Computed values

## CaMgSi [Pnma]
DFT-PBEsol results
E_f: -0.5 eV per atom